First-principles data

LAK predicts that interstitial O in a heterostructure of amorphous Al<sub>2</sub>O<sub>3</sub> between TaN(001) electrodes (embedded 2.9 Å in the electrode at interface 1, 8.0×10¹³ cm⁻²) (remark: one site in one model; the defect moves or rebonds away from this site; includes a wider rearrangement of the stack; not checked against measurements) has a formation energy with the electron reservoir at the electrode Fermi level and O<sub>2</sub> molecules as the atomic reservoir of -2.75 eV.
rev-vdW-DF2 gives the reaction Al(CH3)3* → Al(CH3)2* + CH3* on Al-terminated θ-CuAl2(001) precovered with 15.7 Al per nm² (1.46 nm² cell) (remark: the surface itself rearranges) a breaking Al-C bond distance at the TS of 2.52 Å, an imaginary frequency of the transition state (magnitude, rigid slab) of 33 cm^-1, a total net Bader charge of the adsorbed species in the TS geometry of -0.44 e and a zero-point energy contribution to the forward activation barrier of -0.01 eV.
HSE06 on r²SCAN geometries predicts that interstitial Mo in amorphous Si<sub>4</sub>O<sub>5</sub>N<sub>2</sub> (charge +3, Fermi level at the gap centre, ⟨lowest-energy site⟩ averaged over the simulation cells) (remark: not checked against measurements; a learned potential made the glass) has a dissolution energy with respect to a free Mo atom of 1.28 eV.
rev-vdW-DF2 gives CHCO adsorbed on CH<sub>3</sub>C-precovered Rh(111) with 6.0 CH<sub>3</sub>C per nm² (supercell area of 1.01 nm²) a nearest surface Rh distance from adsorbate C of 2.02 Å, an intra-adsorbate C–H bond length of 1.10 Å, an internal C-C bond length of the adsorbate of 1.45 Å and an intra-adsorbate C–O bond length of 1.22 Å.
PBEsol on HSE06 geometries gives a vacancy of Hf in monoclinic HfO2 in P21/c (charge -1, spin 1/2, about C1 symmetry) (remark: the state is in doubt) a net spin magnetization summed over all Hf sites of 0.00 electrons and a net spin magnetization summed over all O sites of 1.00 electrons.
DD-RSH-CAM gives Sn at the Ge position (Sn<sub>Ge</sub>) in α-quartz germanium dioxide a Sn–O nearest-neighbour bond length for charge +2 of 1.84 Å, a tin displacement from the lattice site in the +2 charge state of 1.15 Å, a Sn–O nearest-neighbour bond length for charge +1 of 1.87 Å, a tin displacement from the lattice site in the +1 charge state of 0.37 Å, a Sn–O nearest-neighbour bond length for charge 0 of 1.89 Å and a tin displacement from the lattice site in the 0 charge state of 0.06 Å.
harmonic transition-state theory on optB88-vdW//rev-vdW-DF2 gives SiCl<sub>2</sub>N(CH<sub>3</sub>)<sub>2</sub>(ads) → SiClN(CH<sub>3</sub>)<sub>2</sub>(ads) + Cl(ads) on Si-terminated PtSi(011) (axes b < a < c) (remark: the same calculation in rev-vdW-DF2 missed its lab check on barriers) a log₁₀ of the forward rate constant k<sub>f</sub> (s⁻¹) at 200 °C of 7.4, a log₁₀ of the forward rate constant k<sub>f</sub> (s⁻¹) at 300 °C of 8.4, a log₁₀ of the forward rate constant k<sub>f</sub> (s⁻¹) at 400 °C of 9.1 and a log10 of the reverse reaction rate per site in s⁻¹ at unit coverages and 300 °C of 5.2.
PBEsol ΔSCF on r²SCAN+rVV10 geometries gives a surface Al atom (bonded to 3 O, and to C of the adsorbate; 0.5 Å above the adsorbate-free surface's top heavy atom) beside reacted AlMe2(OiPr) (split into C4H10AlO (on Al and O) and CH3 (on Al)) on clean (0001) face of Al<sub>2</sub>O<sub>3</sub> in the alpha phase (areal coverage of 0.73 per square nanometer) (remark: its lab check passed, but had no case like this; its calibration, in a metal, may not carry over; other products may be lower) a BE(Al 2p3/2) relative to E<sub>vac</sub> of the surface prior to adsorption (single-line experimental calibration) of 77.99 eV.
r²SCAN+rVV10 gives the reaction RuCp2 → C10H9Ru* + H* (by C-H scission; RuCp2 = bis(cyclopentadienyl)ruthenium) at a full inhibitor layer of pyridine (bound by pyridine → pyridine*; 2.5 per nm²), less one molecule per cell, on clean ruthenium (0001) surface (surface cell area 1.57 nm²) (remark: not checked against measurements; from a constrained structure, not a true saddle) a saddle-point energy relative to the isolated reactants of -0.63 eV, an activation barrier from the adsorbed state of 0.11 eV and an inhibitor-induced shift in transition-state energy (inhibited minus uninhibited surface, each at its best site) of 1.45 eV.
ωB97M-V/C-PCM//B3LYP-D4 with no outer waters predicts that the aqueous equilibrium [TaO(OH)3(H2O)2] + HNO2 ⇌ [Ta(NO2)(OH)4(H2O)] + H2O (ligand, in any protonation state: nitrite) (remark: not checked against measurements, and ωB97M-V/SMD's mean absolute error on binding constants is 8.1 log units) has a log K at 25 °C of 5.5.
detailed balance with unit sticking on RPBE//rev-vdW-DF2 predicts that CH3NH2 adsorbed on Si-terminated tetragonal MoSi2(112) (remark: the same calculation in rev-vdW-DF2 missed its lab check on binding energies) has a log10 of the desorption rate constant in s⁻¹ at 200 °C of 9.8, a log10 of the desorption rate constant in s⁻¹ at 300 °C of 11.0 and a log10 of the desorption rate constant in s⁻¹ at 400 °C of 11.7.
transition-state theory on RPBE//r²SCAN+rVV10 predicts that the etch step (*Si)(*SiH)2SiH + HCl(g) → (*SiH)2SiHCl + *SiH (HCl breaking the Si-Si back bond) on Si(110), with one H on each top Si atom (1.25 nm² cell) (remark: r2SCAN+rVV10 missed its lab check on barriers) has a log base 10 of the number of barrier crossings per second per open site from the gas at 25 °C and 1 Torr of -39.4, a log base 10 of the number of barrier crossings per second per open site from the gas at 250 °C and 1 Torr of -21.1 and a log base 10 of the number of barrier crossings per second per open site from the gas at 600 °C and 1 Torr of -11.3.
scalar-relativistic ωB97M-V gives a neutral Ar atom interacting with a neutral Mn atom in vacuum (lowest-energy electronic solution found, head-on encounter, energy as E<sub>CM</sub>) (remark: not checked against measurements) a classical turning point at 1 eV of 2.331 Å, a classical turning point at 3 eV of 1.907 Å, a classical turning point at 10 eV of 1.546 Å, a classical turning point at 30 eV of 1.237 Å, a classical turning point at 100 eV of 0.924 Å and a classical turning point at 300 eV of 0.700 Å.
rev-vdW-DF2 gives MeSO3H adsorbed on W(110), with half a layer of O in threefold hollows (2×1) (coverage 0.88 per nm², intact) (remark: at best metastable, as a reacted form is lower in r2SCAN+rVV10) a minimum O-W distance between adsorbate O and surface W of 2.23 Å.
r²SCAN+rVV10 predicts that one triplet O2 molecule in SiO<sub>2</sub> (amorphous, densified) (static geometry at the minimum-energy site of one simulation cell, centre 2.79 Å from the closest atom of the guest-free glass, closest contact O···O = 2.75 Å) (remark: the glass is a bond-switching model; the search can miss sites where the gas takes an electron or reacts) has a net Bader charge on the molecule of -0.02 e, a molecular spin moment ratio μ<sub>mol</sub>/μ<sub>free</sub> of 0.99, a molecular bond length of 1.225 Å, a largest shift in position of a host atom of 0.06 Å and an energy cost of deforming the glass of 0.01 eV.
DD-RSH-CAM gives interstitial Ni (Ni<sub>i</sub>) in cubic diamond (carbon) a Ni–C nearest-neighbour bond length for charge +1 of 1.71 Å and a Ni–C nearest-neighbour bond length for charge 0 of 1.73 Å.
r²SCAN predicts that Ni<sub>5</sub>Al<sub>3</sub> in Cmmm (with lattice parameters ordered a < b) (remark: not checked against measurements) has a (ħω_p,a)² of 20.8 eV², a squared Drude plasma frequency (ħω_p)² along b of 11.6 eV² and a ħ²ω_p² (Drude, E ∥ c) of 18.6 eV².
r²SCAN+rVV10 predicts that the reaction O-H* + MoO2Cl2 → O-MoO2Cl* + HCl at a full inhibitor layer of trimethoxy(propyl)silane (bound by Si(nPr)(OMe)3 + H* → SiC5H13O2* + CH4O; 1.6 per nm²) on amorphous Ta2O5 with 4.7 OH per nm² (1.27 nm² cell) (remark: not checked against measurements; one patch of a glass that a learned potential made; the slab has a lower form) has a saddle-point energy relative to the isolated reactants of -0.32 eV, an activation barrier from the adsorbed state of 0.66 eV, an inhibitor-induced shift in transition-state energy (inhibited minus uninhibited surface, each at its best site) of 0.93 eV, an adsorbed-product state energy with respect to the isolated reactants of -0.74 eV and an E(separated products) − E(separated reactants) of -0.26 eV.
r²SCAN+rVV10//rev-vdW-DF2 predicts that CH<sub>3</sub>C-covered Ru/Si-terminated RuSi(110) in the CsCl structure (supercell area of 0.97 nm²) (remark: not checked against measurements) has an average formation energy per adsorbate with respect to CH<sub>4</sub> and H<sub>2</sub> gases, 1.0 adsorbates/nm² of 2.13 eV, an average formation energy per adsorbate with respect to CH<sub>4</sub> and H<sub>2</sub> gases, 2.1 adsorbates/nm² of 2.12 eV, an average formation energy per adsorbate with respect to CH<sub>4</sub> and H<sub>2</sub> gases, 3.1 adsorbates/nm² of 2.14 eV, an average formation energy per adsorbate with respect to CH<sub>4</sub> and H<sub>2</sub> gases, 6.2 adsorbates/nm² of 2.18 eV, an average formation energy per adsorbate with respect to CH<sub>4</sub> and H<sub>2</sub> gases, 7.2 adsorbates/nm² of 2.18 eV and an average formation energy per adsorbate with respect to CH<sub>4</sub> and H<sub>2</sub> gases, 8.2 adsorbates/nm² of 2.32 eV.
r²SCAN gives an O atom (bonded to 3 Ga at 1.86 to 1.89 Å) in amorphous In-Ga-Zn-O (In:Ga:Zn = 2:2:1) (no defects, quench #4) (remark: such values missed their lab check; a learned potential made the glass) a nuclear quadrupole coupling constant C_Q of ¹⁷O of 4.11 MHz and an EFG asymmetry parameter η of 0.50.
rev-vdW-DF2 with spin-orbit coupling gives a 4-layer MoS<sub>2</sub> slab in the AbA CaC AbA BaB configuration (stacking sequence read from the bottom up, capital letters denote anions) (remark: not checked against measurements) a valence-band maximum (VBM) at Γ vs. vacuum above the slab of -5.573 eV, a VBM weight on layer 1 from the bottom of 9 %, a VBM weight on layer 2 from the bottom of 36 %, a VBM weight on layer 3 from the bottom of 43 %, a VBM weight on layer 4 from the bottom of 11 % and an E<sub>CBM</sub> at wave vector 0.53 × ΓK w.r.t. the vacuum above the top surface of -4.608 eV.
r²SCAN+rVV10//rev-vdW-DF2 gives NH<sub>2</sub>(ads) on Pt(111) (supercell area of 1.29 nm²) (remark: a forced packing, past saturation; the thin slab's top layer has slid) an average formation energy per adsorbate with respect to NH<sub>3</sub> and H<sub>2</sub> gases, 14.8 adsorbates/nm² of 1.05 eV.
HSE06 on r²SCAN+rVV10 geometries gives an unsupported (100) nanosheet comprising 6 cationic layers of antipolar Pbca-Hf<sub>0.5</sub>Zr<sub>0.5</sub>O<sub>2</sub> (indexed with a = 10.0 Å, b = 5.2 Å, c = 5.1 Å, alternating Hf/Zr layers, coverage of 1 H<sub>2</sub>O per 27 Å² surface cell on each side) (remark: not checked against measurements; sensitive to the arrangement of H; the k-mesh can miss a band edge) a mean ionization potential (IP) of the top and bottom surfaces of 7.60 eV, an electron affinity averaged over both surfaces of 2.01 eV and a calculated band-gap energy (counting any surface states) of 5.6 eV.
r²SCAN+rVV10 gives the reaction N-Hf(NEtMe)3* + NH3 → N-Hf(NH2)(NEtMe)2* + HNEtMe (co-reactant's ligand exchange; following N-H* + Hf(NEtMe)4 → N-Hf(NEtMe)3* + HNEtMe; the grafted Hf is bonded to one NH and one NH2 of the surface) on β-Si<sub>3</sub>N<sub>4</sub>(0001) terminated with 6.0 NH<sub>2</sub> and 6.0 NH groups per nm² (1.50 nm² supercell) a R(H-N) in the transition-state geometry, new bond of 1.30 Å, a R(Hf-N) in the transition-state geometry, new bond of 2.29 Å, a TS bond length of the N–H bond that is cleaved of 1.30 Å, a TS bond length of the Hf–N bond that is cleaved of 2.34 Å and a lower bound on the magnitude of the imaginary frequency at the transition state of 1174 cm^-1.